crystal, space group, case, method, remark, defect formation energy [eV]
molybdenum(VI) oxide (MoO3), P1, "neutral missing O atom (V_O) (site 3 of 12), 32-atom cell, Mo-rich", PET-OMAD-S (machine-learned potential), -, 0.6
YCu3Al2, P6/mmm, "neutral Al-on-Cu antisite (Al_Cu), 54-atom cell, from the pure elements", r²SCAN, -, -0.3
Nb2Mn3Ir, P63/mmc, "neutral missing Mn atom (V_Mn), 36-atom cell, from the pure elements", PBEsol, "doubtful: the cells may be in different spin or electronic states, so their differences needn't come from the stated change", 2.6
Pd2Ge, I4/mmm, "neutral Pd-on-Ge antisite (Pd_Ge), 24-atom cell, Pd-rich", LDA, doubtful: it includes the strain energy of another functional's geometry, 1.1
RbK4CuSb2, R-3m, "neutral O interstitial (O_i), 32-atom cell, from the pure elements", MACE-MPA-0 (machine-learned potential), -, -2.6
Cs2TcCl4I2, I4/mmm, "neutral missing Cs atom (V_Cs), 36-atom cell, from the pure elements", PBEsol, -, 3.7
MnFeAl2, Cmcm, "neutral Al-on-Fe antisite, 32-atom cell, from the pure elements", MACE-MPA-0 (machine-learned potential), doubtful, 0.8
PtSiSb, Pbca, "neutral Pt-on-Sb antisite (Pt_Sb), 24-atom cell, from the pure elements", r²SCAN+SOC, doubtful: it includes the strain energy of another functional's geometry, 1.6
Zn3SSe2, P3m1, "neutral H interstitial (H_i), 36-atom cell, from the pure elements", PBEsol, -, 2.2
CoNi2Cu5, Pm, "neutral missing Cu atom (V_Cu) (next to 10 Cu and 2 Ni), 32-atom cell, from the pure elements", HSE06, doubtful: it includes the strain energy of another functional's geometry, 0.9
Ca6Mg5Al, C2/m, "neutral missing Ca atom (V_Ca) (next to 2 Al, 6 Ca and 6 Mg), 24-atom cell, from the pure elements", PBEsol, -, 1.2
NbMoSe4, -, "neutral missing Nb atom (V_Nb) in a sheet, 36-atom cell, from the pure elements", PBEsol, -, 5.3
MgCu6Si2, P4/mmm, "neutral missing Mg atom (V_Mg), 36-atom cell, from the pure elements", r²SCAN, -, 1.8
TiMnO4, P21/c, "neutral Ti-on-Mn antisite (Ti_Mn), 36-atom cell, from the pure elements", HSE06, doubtful: it includes the strain energy of another functional's geometry, -4.8
In3GaAl3N7, R3m, "neutral missing Al atom (V_Al) (site 2 of 3), 42-atom cell, from the pure elements", LDA, doubtful: it includes the strain energy of another functional's geometry, 8.4
HfIr3B4, P63/m, "neutral Hf-on-Ir antisite (Hf_Ir), 32-atom cell, from the pure elements", rev-vdW-DF2, doubtful: it includes the strain energy of another functional's geometry, 0.1
Ti3AlCN, P-3m1, "neutral N vacancy, 48-atom cell, from the pure elements", LDA, doubtful: it includes the strain energy of another functional's geometry, 5.0
La2Hf3O9, I23, "neutral missing O atom (V_O) (site 2 of 2), 28-atom cell, from the pure elements", PBEsol, -, 5.7
Li2PdSb, F-43m, "neutral Li vacancy (next to 4 Li and 4 Pd), 32-atom cell, from the pure elements", r²SCAN+SOC, -, 1.4
RbSnBi, P63mc, "neutral O interstitial (O_i), 24-atom cell, from the pure elements", r²SCAN, -, -2.6
VPtS4, C2/m, "neutral missing S atom (Va_S) (next to 2 Pt and 1 V), 36-atom cell, from the pure elements", HSE06+D3(BJ), doubtful: it includes the strain energy of another functional's geometry, 1.6
Hg3ZnS2Se2, Cmm2, "neutral missing S atom (V_S), 32-atom cell, from the pure elements", PBEsol, -, 1.7
BaLaPt8B2, P6/mmm, "neutral B-on-Pt antisite (6-fold site), 36-atom cell, from the pure elements", MS-B86bl, doubtful: it includes the strain energy of another functional's geometry, 1.7
Ba2CuGa3Ge4, P-4m2, "neutral Ge-on-Ga antisite (Ge_Ga) (5-fold site), 30-atom cell, from the pure elements", HSE06, doubtful: it includes the strain energy of another functional's geometry, 0.6